When the N dopant at the O site of amorphous In-Ga-O with cation ratio In:Ga = 1:2 (at an O site originally bonded to Ga at 1.78 Å, In at 2.05 Å, In at 2.12 Å, Fermi level at the conduction band minimum, against ½N2 and ½O2) is calculated with HSE06 (relaxed in HSE06) (remark: a learned potential made the glass; not checked against measurements, and a related check on crystals missed; one site in one model; includes a lasting rearrangement of the glass), the E^f (q = +1) is 6.72 eV.
We ran r2SCAN on wurtzite-type GaN with lithium substituted on 4.17% and zirconium on 8.33% of the cation sites (stress-free, one quasi-random Ga42Zr4Li2N48 cell, lowest unconstrained path found for polarization reversal in 48 formula units) (remark: not checked against measurements) and found that its activation barrier for ferroelectric switching is 89.1 meV per formula unit.
When perovskite SrTiO<sub>3</sub> containing 1 Sr vacancy and 2 interstitial H per 4 formula units (lowest arrangement found, stress-free, space group Cm, pseudocubic axes a ≤ b ≤ c) is calculated with PBEsol (remark: not checked against measurements; the cell is polar, so this may be a frozen ferroelectric's response; omits the quantum motion that keeps real SrTiO3 non-polar; includes local shifts around the defects), the ionic polarisation (point-charge model, formal valences) is 22.3 μC cm⁻².
When an O atom (neighbours In at 2.15 Å (which has 5 O), In at 2.17 Å (4 O), In at 2.24 Å (5 O), In at 2.43 Å (7 O); 2.84 Å from the defect) at an O vacancy holding two H (charge 0; as two H on metals; the missing O was bonded to 3 In; nearest metals In at 2.0 Å, In at 2.2 Å, In at 2.5 Å, Zn at 2.6 Å and In at 3.6 Å) in amorphous In-Ga-Zn oxide (In:Ga:Zn = 3:1:1) is calculated with r2SCAN (remark: such values missed their lab check; a learned potential made the glass; the sign means little, as η is near 1), the ¹⁷O quadrupole coupling C_Q (eQV_zz/h) is 3.17 MHz and the electric field gradient asymmetry parameter is 0.89.
When Mo(CO)<sub>2</sub>* → Mo(CO)* + CO* on Mo(321) is calculated with harmonic transition-state theory on r2SCAN+rVV10//rev-vdW-DF2 (remark: the same calculation in rev-vdW-DF2 missed its lab check on barriers; the saddle has no imaginary mode on a rigid slab), the log₁₀ of the forward rate constant k<sub>f</sub> (s⁻¹) at 200 °C is 5.5, the log₁₀ of the forward rate constant k<sub>f</sub> (s⁻¹) at 300 °C is 6.7, the log₁₀ of the forward rate constant k<sub>f</sub> (s⁻¹) at 400 °C is 7.6 and the log10 of the site-normalized backward rate constant in s⁻¹ at unit coverages, 300 °C is 8.8.
We ran r2SCAN on an In atom (bonded to 5 O; 2.53 Å from the defect) at interstitial H (charge -1; as a hydroxyl; nearest metals In at 2.4 Å, In at 2.5 Å, In at 2.5 Å, In at 2.6 Å and In at 3.1 Å) in a-In–Ga–Zn–O with cation ratio In:Ga:Zn = 10:1:1 (remark: not checked against measurements; a learned potential made the glass; it may ionize in a larger cell; metals trap two of the electrons, and in HSE06 such forms are almost never as stable as charge +1; includes a lasting rearrangement of the glass; without the cell's charged background, about 0.2 eV higher per unit of positive charge; with the core hole its sign may differ) and found that its In 1s XPS binding energy shift (initial-state approximation) referenced to the mean of all In sites in the defect-free film is 0.54 eV and its In 1s binding energy shift without final-state effects, relative to the same atom in the absence of the defect is 0.42 eV.
We ran r2SCAN on a Ga atom (bonded to 6 O; 2.80 Å from the defect) at interstitial H (charge -1; as a hydroxyl; nearest metals Zn at 2.5 Å, Ga at 2.8 Å, In at 2.9 Å, Zn at 3.0 Å and Ga at 3.1 Å) in amorphous InGaZnO4 (cooled at 270 K/ps) (remark: such values missed their lab check; a learned potential made the glass; metals trap two of the electrons, and in HSE06 such forms are almost never as stable as charge +1; includes a lasting rearrangement of the glass) and found that its ⁷¹Ga quadrupole coupling constant (C_Q) is -20.7 MHz and its electric field gradient asymmetry parameter is 0.41.
We ran rev-vdW-DF2//r2SCAN+rVV10 on the ligand transfer F* + SiCl4 → Cl* + SiFCl3, which hands Cl to a top In atom (originally bonded to 3 O and 3 F) on fluorinated bixbyite In2O3(111), with 3.4 F per nm² (1.78 nm² cell) (remark: not checked against measurements) and found that its E<sub>ads</sub> before reaction (negative = bound) is -0.36 eV, its ΔE<sub>rxn</sub> (separated reactants → separated products) is -0.84 eV, its energy of the adsorbed products relative to the separated reactants, before desorption is -1.23 eV and its energy change on desorption of the gaseous product is 0.39 eV.
We ran r2SCAN-D4//ωB97X-D3(BJ) on the gas-phase dissociative ionization e⁻ + SiMe3Br → SiMe3 + Br⁺ + 2 e⁻ (remark: not checked against measurements) and found that its thermodynamic energy threshold E<sub>thr</sub> at 0 K is 16.06 eV.
When SiF<sub>2</sub>/C54-TiSi<sub>2</sub>(131) (Si/Ti-terminated, axis convention a < b < c) is calculated with optB88-vdW//rev-vdW-DF2 (remark: the same calculation in rev-vdW-DF2 missed its lab check), the adsorption energy (negative values indicate binding) is -2.43 eV and the formation energy referenced to gas-phase HF, SiH<sub>4</sub> and H<sub>2</sub> is -3.63 eV.
When the reaction [C5H4N]* + Mo(PhEt)2 → [C5H4N]Mo(PhEt)* + PhEt (Mo(PhEt)2 = bis(ethylbenzene)molybdenum) at a full inhibitor layer of pyridine (bound by pyridine → C5H4N* + ½ H2; 4.5 per nm²) on bare TiN(100) (1.78 nm² cell, gas at 10 Pa) is calculated with transition-state theory on r2SCAN+rVV10 (remark: not checked against measurements; a structure isn't fully relaxed; from a constrained structure, not a true saddle; its electronic state is in doubt; the final products' energy is unknown; with estimated vibrations), the lg(r<sub>net</sub> / s⁻¹) per site, competing pathways excluded, T = 150 °C is -65.6, the lg(r<sub>net</sub> / s⁻¹) per site, competing pathways excluded, T = 250 °C is -53.5 and the lg(r<sub>net</sub> / s⁻¹) per site, competing pathways excluded, T = 350 °C is -45.1.
We ran harmonic transition-state theory on rev-vdW-DF2 on the reaction Ru(EtCp)(dmpd)* → Ru(CH3C(CH)CHC(CH2)CH3)(EtCp)* + H* on Ru(10-15) (dmpd: 2,4-dimethylpentadienyl) (remark: this method missed its lab check on barriers) and found that its log₁₀ of the forward rate constant k<sub>f</sub> (s⁻¹) at 200 °C is 10.6, its log₁₀ of the forward rate constant k<sub>f</sub> (s⁻¹) at 300 °C is 11.0, its log₁₀ of the forward rate constant k<sub>f</sub> (s⁻¹) at 400 °C is 11.4, its log10 of the site-normalized backward rate constant in s⁻¹ at unit coverages, 300 °C is -3.5 and its common logarithm of the reaction probability per molecule striking the surface from the gas at 300 °C is 0.0.
When a-InAlZnO_x (In:Al:Zn = 1:1:1) is calculated with r2SCAN (remark: a learned potential made the glass; not checked against measurements; sensitive to soft modes), the ionic part of the static dielectric constant is 7.9.
We ran PBE0-D3(BJ)//ωB97X-D3(BJ) on the gas-phase dissociative electron attachment e⁻ + W(CO)(NH3) → W(NH3)⁻ (as loosely held pieces) + CO (remark: not checked against measurements) and found that its thermodynamic energy threshold E<sub>thr</sub> at 0 K is 1.54 eV.
When a slab model of the tetragonal HfO<sub>2</sub> (101) surface (P42/nmc, free-standing, 5 cation layers) (indexed on a 3.6 × 3.6 × 5.2 Å cell, at +3% biaxial strain, bare, held to its symmetry) is calculated with PBEsol on r2SCAN+rVV10 geometries (remark: not checked against measurements; keeps its phase only while its symmetry is held), the surface formation energy (mean of both faces, relative to the equally strained crystal) is 1.46 J/m2, the energy relative to the unstrained bulk monoclinic (P21/c) phase is 605.8 meV per cation and the absolute vacuum-level difference between the two surfaces is 0.00 eV.
We ran r2SCAN+rVV10//rev-vdW-DF2 on the decomposition of surface-bound SiCl<sub>3</sub> to surface-bound SiCl<sub>2</sub> and chlorine adatom on Rh(111) (remark: the same calculation in rev-vdW-DF2 missed its lab check; the slab's lower magnetic state isn't used) and found that its activation energy (E<sub>a</sub>) relative to the adsorbed reactant state is 0.08 eV.